Computed values

crystal & space group & case & functional & ¹³C hyperfine A-tensor eigenvalue closest to zero [MHz] & middle principal component of the carbon-13 HFC tensor (ordered by magnitude) [MHz] & largest-magnitude principal value of the ¹³C hyperfine tensor [MHz] & core-polarization contribution to the ¹³C isotropic hyperfine coupling constant [MHz] \\
\hline
zinc blende silicon carbide & - & carbon–hydrogen defect pair (C$_\text{Si}$–H$_\text{i}$), 3C polytype, charge 0, spin 1/2, about C3v symmetry, nucleus: C with 1 H at 1.09 Å and 3 Si at 1.85 Å, 2.74 Å from the atom with the most spin & HSE06 & 39.1 & 39.1 & 53.4 & -4.20 \\
carbon & Fd$\bar{3}$m, cubic & sulfur–sulfur defect pair (S$_\text{C}$–S$_\text{C}$), charge +1, spin 1/2, about C2h symmetry, nucleus: C with 3 C at 1.47 to 1.55 Å and 1 S at 1.67 Å, 1.67 Å from the atom with the most spin, mean of 2 alike & HSE06 & -3.61 & -4.49 & -6.70 & -0.18 \\